At the HSE06 on r2SCAN geometries level, Sb-doped MgZnO$_{2}$ (Pmc2₁), 6.25% Sb_Zn, 1.3×10²¹ cm⁻³ (chemically ordered alloy, neutral supercell dopants, host r2SCAN lattice constants, m site symmetry, SOC neglected) (remark: this method missed its lab check; another form is close in energy, and other methods may prefer it; the Fermi level is uncertain) shows an ε$_{F}$ − ε$_{v}$ of 4.793 eV and an increase in the optical gap ΔE$_{g}$,opt of 0.964 eV.
According to r2SCAN-D4/SMD//B3LYP-D4, Ge–Si bond cleavage in GeH(OH)$_{2}$-SiH$_{3}$ (a cluster model of SiGe) by HF together with H$_{3}$O⁺ in aqueous solution (associative route in 1 M pre-associated etchant with 3 extra explicit solvent waters, an alternative to the lowest-lying route located) (remark: this method missed its lab check; ωB97M-V's barriers for Ge and SiGe are far above those from measured etch rates) has a free energy of activation ΔG$_{act}$ (25 °C, max. rise from reactants or any prior minimum) of 163.2 kJ/mol.
At the RPBE on rescaled r2SCAN geometries level, the V_Nb–H complex in Nb$_{4}$N$_{3}$ (space group I4/mmm, tetragonal) (lowest-energy Nb site) (remark: not checked against measurements) shows a log10 of the vacancy-to-host-atom ratio at which half of the hydrogen is trapped at 100 °C of -1.8, a log10 of the vacancy-to-host-atom ratio at which half of the hydrogen is trapped at 400 °C of -1.4 and a log10 of the vacancy-to-host-atom ratio at which half of the hydrogen is trapped at 800 °C of -1.2.
At the r2SCAN+rVV10 level, the reaction HBr(g) → HBr(surface, split or whole) on (0001) surface of α-Al$_{2}$O$_{3}$ with 7.3 HBr per nm² adsorbed on the clean surface (lateral cell area of 1.37 nm²) (remark: not checked against measurements; a rebuilt layer, which a real surface needn't reach) shows a coverage-averaged reaction energy, 5.1 nm⁻² → this coverage of -0.34 eV.
According to rev-vdW-DF2 with HSE06 band edges, the point defect Pd$_\text{Mg}$ in MgZnSe$_{2}$ (space group P$\bar{4}$m2, tetragonal) (ordered alloy, chemical potentials referenced to the elemental phases) (remark: not checked against measurements) has an E$_{form}$ (E$_{F}$ at midgap) of 3.62 eV and an equilibrium charge state for a mid-gap Fermi level of 0.00 e.
At the r2SCAN+rVV10 level, the reaction C2H5* + H* → C2H6(g) (recombinative desorption) at two neighbouring top atoms (In-C2H5 and In-H) on H/InN(0001), with the reaction site excluded from the H coverage (0.75 ML H coverage, 1.30 nm² surface cell) shows a d(C–H) at the TS (bond formed) of 1.57 Å, a TS bond length of the In–C bond that is cleaved of 2.40 Å, a TS bond length of the In–H bond that is cleaved of 1.97 Å and a lower bound on the TS imaginary frequency of 1298 cm-1.
At the r2SCAN level, a Zn atom (bonded to 5 O; 3.08 Å from the defect) at an O vacancy holding one H (charge -1; as H on metal; the missing O was bonded to 4 In; nearest metals In at 2.0 Å, In at 2.2 Å, In at 2.3 Å, In at 2.6 Å and Zn at 3.5 Å) in amorphous In-Zn-O with In:Zn = 2:1 (remark: such values missed their lab check; a learned potential made the glass; it may ionize in a larger cell; metals trap two of the electrons, and in HSE06 such forms are almost never as stable as charge +1) shows a ⁶⁷Zn NMR quadrupolar coupling parameter C_Q of 22.8 MHz and an electric field gradient asymmetry parameter of 0.24.
At the PBEsol with a finer k-mesh on r2SCAN+rVV10 geometries level, a short-circuited Rh(111)/Hf$_{0.5}$Zr$_{0.5}$O$_{2}$(111)/Rh(111) capacitor with the film in the ferroelectric Pca2_1 phase (6 cation planes thick, ordered alloy, fcc Rh strained to fit the film, abrupt single-domain model, polarization counted from cubic fluorite, with 1/2 F added for each outermost cation at its top interface, polarized toward the top interface) (remark: the same calculation in HSE06 missed its lab check; rough, as the potential in the film isn't linear; the film became distorted at an interface) shows an electron Schottky barrier height with polarization pointing away from the interface of 1.97 eV, an electron Schottky barrier height with polarization pointing toward the interface of 2.21 eV, a hole barrier height for polarization directed away from the interface of 2.13 eV and a Schottky barrier for holes Φ$_{Bp}$ (P toward the contact) of 1.89 eV.
According to ωB97M-V/SMD//B3LYP-D4, the fourth transition state in the aqueous cleavage of the Si-O bond of SiF3-OGa(OH)2(H2O) (a cluster model of a silicate of Ga) by HF with H3O⁺ (3 further explicit waters, etchant at 1 mol/L, its parts already together, associative path; at this point: Si-O breaks) has a Si-O Wiberg bond order (bond to the leaving group) of 0.07, an IAO charge on the central Si atom of 2.04 e and a q$_{IAO}$(leaving O) of -0.91 e.
At the r2SCAN level, an O atom (bonded to 2 Ga and 1 Zn; to 1 Ga and 2 Zn without the defect; 2.62 Å from the defect) at an O vacancy with one H 2.1 Å away (charge -1; as H on metal; the missing O was bonded to 1 In, 1 Ga and 1 Zn; the metals nearest to the vacant site are Zn at 1.5 Å, Ga at 1.6 Å, In at 2.4 Å, Ga at 3.1 Å and Zn at 3.3 Å) in amorphous In-Ga-Zn oxide (In:Ga:Zn = 1:3:2) (remark: such values missed their lab check; a learned potential made the glass; the structure isn't a minimum in HSE06; metals trap two of the electrons, and in HSE06 such forms are almost never as stable as charge +1) shows a nuclear quadrupole coupling constant C_Q of ¹⁷O of 5.66 MHz and an electric field gradient asymmetry parameter of 0.15.
At the PBEsol on r2SCAN+rVV10 geometries level, a free-standing (100) film of 6 cation layers cut from cubic (Fm-3m) ZrO2 (with 1 H2O taken up on each face per 26 Å² cell) (remark: not checked against measurements) shows a ΔE$_{bulk}$ of the parent phase relative to the m-phase (P21/c) of 143.3 meV per cation.
At the r2SCAN+rVV10 level, Zn_6/α-cristobalite SiO$_{2}$(101), F coverage 4.9 per nm² (without surface reaction) (remark: this method missed its lab check; a larger cell may hold a lower, longer shape; the flat form isn't level) shows an energy change on going from the flat-lying to the heaped or upright form of -0.38 eV.